At the r2SCAN level, an O atom (bonded to 4 In; 3.21 Å from the defect) at an O vacancy holding two H (charge 0; as two H on metals; the missing O was bonded to 2 In, 1 Ga and 1 Zn; nearest metals Ga at 1.7 Å, Zn at 2.1 Å, In at 2.5 Å, In at 2.8 Å and Ga at 2.9 Å) in low-density a-InGaZnO4 model with ρ = 5.53 g·cm⁻³ (remark: such values missed their lab check; a learned potential made the glass) shows a ¹⁷O quadrupolar coupling constant C_Q of 2.79 MHz and an electric field gradient asymmetry parameter of 0.51.